compound; symmetry; system; method; remark; result
trigonal Be4PoSe3; P3m1, no. 156; -; r2SCAN+rVV10; -; "volumetric mass density 5.27 g cm⁻³; energy above the lowest-energy combination of other phases 72 meV atom⁻¹; E_coh per atom 3.93 eV per atom"
Cu2MgSnTe4; I-42m; interstitial H; r2SCAN+rVV10; may include the filling of a band; H–host binding energy for a single guest atom -1.32 eV